DFT results

CdSb2 (P-3m1), P substituting for Sb, 1 in 18
functional: r2SCAN meta-GGA
electronic density of states near the Fermi level (within about 0.4 eV): 0.414 states/eV per atom

UNi4In (F-43m, No. 216)
functional: DFT (PBEsol)
electronic density of states near the Fermi level (within about 0.4 eV): 1.841 states/eV per atom

Ti2C (dititanium carbide) (Fd-3m, No. 227), neutral titanium vacancy, 24-site supercell
functional: DFT (PBEsol)
electronic density of states near the Fermi level (within about 0.4 eV): 0.705 states/eV per atom

PdAl2 (Fm-3m, No. 225), platinum substitutional on palladium, 6.25% Pt substitution
functional: HSE06 hybrid DFT
remark: doubtful
electronic density of states near the Fermi level (within about 0.4 eV): 0.286 states/eV per atom

Sc2NS (P6_3/mmc, No. 194), neutral nitrogen on the sulfur site, 32-site supercell
functional: HSE06 hybrid DFT
electronic density of states near the Fermi level (within about 0.4 eV): 0.281 states/eV per atom

Ti6Al2N (P-3m1, No. 164), zinc substitutional on aluminum, 1 out of 6
functional: DFT-LDA
electronic density of states near the Fermi level (within about 0.4 eV): 1.026 states/eV per atom

Ru2PdNiSi4 (Pm)
functional: r2SCAN meta-GGA
electronic density of states near the Fermi level (within about 0.4 eV): 0.282 states/eV per atom

Mo2Ru3Si3Ge2 (P2/m), neutral Mo vacancy, 30-atom cell
functional: r2SCAN+SOC
electronic density of states near the Fermi level (within about 0.4 eV): 0.441 states/eV per atom

Pt2Sn3 (P63/mmc), Ru substituting for Sn (10-fold site), 16.7% Ru
functional: WC
electronic density of states near the Fermi level (within about 0.4 eV): 0.649 states/eV per atom

Ca2MgAu3Al4 (C222, No. 21), lead substitutional on aluminum (site 1 of 3), 1 out of 12
functional: vdW-DF-cx
electronic density of states near the Fermi level (within about 0.4 eV): 0.490 states/eV per atom

Pt2S2SeTe (P2/m, No. 10), neutral sulfur on the selenium site, 24-site supercell
functional: mBEEF
electronic density of states near the Fermi level (within about 0.4 eV): 0.170 states/eV per atom

Au5Al2 (P-1)
functional: r2SCAN meta-GGA
electronic density of states near the Fermi level (within about 0.4 eV): 0.268 states/eV per atom

Au5Cu7 (C2/m, No. 12), neutral gold vacancy (next to 5 Au and 7 Cu), 36-site supercell
functional: r2SCAN meta-GGA
electronic density of states near the Fermi level (within about 0.4 eV): 0.291 states/eV per atom

MgSn5 (P-62m, No. 189), neutral tin vacancy (next to 2 Mg and 10 Sn), 36-site supercell
functional: DFT (PBEsol)
remark: doubtful
electronic density of states near the Fermi level (within about 0.4 eV): 0.515 states/eV per atom

WMoIr3Co3 (P-6m2, No. 187), neutral cobalt vacancy, 24-site supercell
functional: r2SCAN meta-GGA
electronic density of states near the Fermi level (within about 0.4 eV): 0.590 states/eV per atom
spin polarization ratio near the Fermi energy: -12.18 %
largest on-site spin moment: 1.620 Bohr magnetons

Ba3SnN (P6_3/mmc, No. 194)
functional: optPBE-vdW
electronic density of states near the Fermi level (within about 0.4 eV): 0.843 states/eV per atom